| Formula | Space group | Case | Method | Ionization energy [eV] |
|---|---|---|---|---|
| (1 0 0)-oriented orthorhombic In2SeS surface | Pmn21 | film 8.1 angstroms in thickness | HSE06@PBE | 5.8 |